Simulation summary

compound & system & functional & remark & lowest principal static dielectric constant & middle eigenvalue of ε$_{static}$ & static dielectric constant ε$_{s}$ (largest principal component) \\
\hline
Ruddlesden-Popper Sr5Ti4O13 with 4 Ca for Sr in 2 formula units & lowest arrangement found, stress-free, space group C2221, the ideal Ruddlesden-Popper cell's axes a ≤ b, single domain at 0 K and fixed strain & LDA & the same calculation in r2SCAN+rVV10 missed its lab check; functionals disagree over twofold along one direction & 45.4 & 160 & 199 \\
Ba-doped SrTiO$_{3}$ perovskite (4 Ba replacing Sr per 8 f.u.) & one quasi-random cell, (111) film clamped to the lattice of SrRuO3, space group Cc, pseudocubic axes a ≤ b ≤ c, single domain at 0 K and fixed strain & LDA & the same calculation in r2SCAN+rVV10 missed its lab check; functionals disagree over twofold along one direction; for one orientation of the dopants; the cell is polar, so this may be a frozen ferroelectric's response; omits the quantum motion that keeps real SrTiO3 non-polar & 318 & 358 & 405 \\